Calculated properties

| compound | symmetry | system | functional | remark | result |
|---|---|---|---|---|---|
| N-site dangling bond with two Si back-bonds occupied by Se instead of N, near the Si2N2O/Si(001) interface | - | 0.4 Å into the a-Si2N2O from interface 1 | HSE06 hybrid DFT | one site in one model | total spin magnetization in charge state 0 0.00 μ_B; closest-neighbor bond length of the Se atom, to Si, charge state 0 2.205 Å; intrinsic atomic orbital charge, Se atom, q = 0 -0.27 e |
| O vacancy plus H close to the interface between amorphous Al2O3 and β-phase Ga2O3(-201) | - | 3.1 Å into the a-Al2O3 from interface 1 | HSE06 hybrid DFT | one site in one model; the passivant doesn't stay bonded at the defect; its depth differs with its charge | total spin magnetization in charge state +3 0.00 μ_B; closest-neighbor bond length of the H atom, to O, charge state +3 0.978 Å; intrinsic atomic orbital charge, H atom, q = +3 0.39 e |
| excess Co atom in non-crystalline ZrO2 | - | EF = E_CBM − Eg/2 | HSE06 on r2SCAN geometries | not checked against measurements; a learned potential made the glass | preferred charge state 2 e |
| zincblende gallium phosphide | F-43m, cubic | Mg(Ga)–Mg(Ga), charge -1, spin 1/2, about C2v symmetry, nucleus: Mg with 4 P at 2.45 to 2.49 Å, part of the defect, 2.49 Å from the atom with the most spin, mean of 2 alike | DD-PBE0 on HSE06 geometries | probably depends on the cell's size; the isotropic part lacks core polarization | ²⁵Mg Fermi contact term a_iso 2.20 MHz; b(²⁵Mg) = (A∥ − a)/2 -0.85 MHz |
| an NbOI2-type monolayer of TaOBrI (Br and I on alternate bridges, with the metals paired across Br) | - | relaxed from a polar start | DFT (PBEsol) | not checked against measurements; it has no polar well | valence-band maximum (VBM) vs. vacuum above the slab -5.254 eV; CBM energy referenced to the top-surface vacuum level -4.439 eV |
| a-InGaZnO (In:Ga:Zn = 3:1:1) | - | Zn atom (bonded to 4 O; 2.32 Å from the defect) at an O vacancy holding two H (charge 0; as two H on metals; the missing O was bonded to 1 In and 2 Ga; nearest metals Ga at 2.0 Å, Ga at 2.2 Å, In at 2.7 Å, In at 3.4 Å and In at 3.6 Å) | LAK on r2SCAN geometries | such values missed their lab check; a learned potential made the glass | ⁶⁷Zn quadrupolar coupling constant C_Q -33.6 MHz |
| W(NH2)Cl4 + NH3 → W(NH2)2Cl3 + HCl (gas-phase protonolysis) | - | - | ωB97M-V//ωB97X-D3(BJ) | this method missed its lab check on transition metals' reaction enthalpies; strong spin-orbit coupling is left out | ΔHr(T = 298 K) 9.4 kJ/mol; ΔG_rxn (100 °C, 1 bar) 12.8 kJ/mol; ΔG_rxn (200 °C, 1 bar) 13.3 kJ/mol; ΔG_rxn (300 °C, 1 bar) 13.5 kJ/mol; ΔG_rxn (400 °C, 1 bar) 13.6 kJ/mol |
| carbon on the oxygen site near the interface of a-SiO2 on a-InGaZnO4 | - | 1.7 Å into the a-InGaZnO4 from interface 1 | HSE06 hybrid DFT | one site in one model; a metastable level; the glass itself may hold the carrier; includes a wider rearrangement of the stack; this method missed its lab check | (+3/+2) charge transition level above the a-InGaZnO4 VBM 1.72 eV |
| SiH2I2* dissociation to SiH2I* and I* on N(CH3)2-precovered (3.7 nm⁻²), Si-terminated C54-TiSi2(111) | - | supercell area of 1.36 nm² | optB88-vdW//rev-vdW-DF2 | the same calculation in rev-vdW-DF2 missed its lab check on clean surfaces' barriers; the layer rearranges into a higher form than its reference, and a lower one may exist; the clean surface was searched harder than the layer; it binds differently on the clean surface | ETS(covered) − ETS(clean), both relative to the gas phase 0.24 eV |
| amorphous oxide of In and Ga in the atomic ratio 1:5 | - | In atom (bonded to 6 O; 3.98 Å from the defect) at an O vacancy holding two H (charge +2; as one H on metal and a hydroxyl; the missing O was bonded to 1 In and 2 Ga; nearest metals Ga at 1.8 Å, Ga at 1.9 Å, In at 2.5 Å, Ga at 3.2 Å and Ga at 3.6 Å) | HSE06 on r2SCAN geometries | such values missed their lab check, which had only other elements; a learned potential made the glass | ¹¹⁵In nuclear quadrupole coupling constant (C_Q) 204 MHz |
| the aqueous cleavage of the Y-O bond of Y(OH)2(H2O)-OSi(OH)3 (a cluster model of a silicate of Y) by H3PO4 | - | 3 further explicit waters, etchant at 1 mol/L, a path on which the metal first binds the new group | ωB97M-V/SMD//B3LYP-D4 | this method missed its lab check; the change with temperature is unreliable; the metal has fewer neighbors than in many solids, so may react far more easily than its film; the metal may hold too few waters; ωB97M-V's barriers on metals are below measured ones; forms with a further bridge, which can be much lower, were left out | maximum Gibbs energy rise from the reactants or any minimum to a later transition state at 80 °C 43.6 kJ/mol; lg(k/s⁻¹) per bond from Eyring theory at 80 °C and c(etchant) = 1 mol/L 6.4; maximum Gibbs energy rise from the reactants or any minimum to a later transition state at 160 °C 44.7 kJ/mol; lg(k/s⁻¹) per bond from Eyring theory at 160 °C and c(etchant) = 1 mol/L 7.6 |
| CH3C(CH3)NCCH3* → CH3C(CH3)N* + CH3C* on Al-terminated Ni2Al3(10-11) | - | - | RPBE//rev-vdW-DF2 | - | energy barrier for the surface reaction from the adsorbed initial state 1.14 eV |
| amorphous oxide of Ga and Zn in the atomic ratio 1:2 | - | Ga atom (with a share of the trapped electrons; neighbours O at 1.86, 1.89 and 1.94 Å; nearest metal Ga at 2.47 Å; 3.79 Å from the defect) at interstitial H (charge -1; as a hydroxyl; nearest metals Zn at 2.4 Å, Zn at 2.5 Å, Ga at 2.6 Å, Zn at 2.7 Å and Ga at 3.2 Å) | r2SCAN meta-GGA | such values missed their lab check; a learned potential made the glass; the structure isn't a minimum in HSE06; metals trap two of the electrons, and in HSE06 such forms are almost never as stable as charge +1; includes a lasting rearrangement of the glass | ⁷¹Ga QCC (C_Q) -21.0 MHz; η (EFG) 0.24 |
| a-InGaZnO (In:Ga:Zn = 2:1:1) | - | In atom (with a share of the trapped electrons; neighbours O at 2.13, 2.16, 2.24 and 2.28 Å; nearest metal Zn at 2.85 Å; 1.81 Å from the defect) at an O vacancy (charge 0; the missing O was bonded to 3 In and 1 Zn; nearest metals In at 1.8 Å, Zn at 2.1 Å, In at 2.3 Å, In at 2.3 Å and Ga at 3.3 Å) | r2SCAN meta-GGA | such values missed their lab check, which had only other elements; a learned potential made the glass | ¹¹⁵In nuclear quadrupole coupling constant (C_Q) -339 MHz; η (EFG) 0.44 |
| one Pb atom on free-standing monolayer 1H-MoSe2 with a vacancy of one Mo and three of its Se neighbours (cut from the upper face) | - | where it lands from below | r2SCAN+rVV10 | - | Bader charge of Pb 0.58 e; Hirshfeld-partitioned spin magnetization on Pb 0.21 μ_B; net spin magnetization 2 μ_B; shortest Pb–Mo distance d_min 3.02 Å |
| fluorinated (-111) facet of m-HfO2 carrying 18.3 F per square nanometre | - | reaction Hf* + F* + Hhfac(g) → Hf(hfac)* + HF(g) at a top Hf atom (originally bonded to 6 F; already out on the surface, 6.3 Å from its lattice site), surface: rebuilt, cell area: 1.31 nm² | ωB97M-V//r2SCAN+rVV10 | not checked against measurements; the surface has many rebuilt forms, and lower ones may exist; the surface is metastable, as it has a lower form | ΔE_rxn for the ligand-uptake step -0.53 eV |